DFT results

## C2H5* fragmentation step giving CH3* + CH2* on a Ti5Si3(0001) slab with an Si/Ti mixed termination
rev-vdW-DF2 results
remark: the program warned about an electronic state
C–C distance at the transition state (breaking bond): 2.25 Å
ν‡ (magnitude of the imaginary frequency, fixed slab): 372 cm^-1
q_Bader(ads) at the TS: -1.01 e
ZPE correction to the forward barrier: -0.15 eV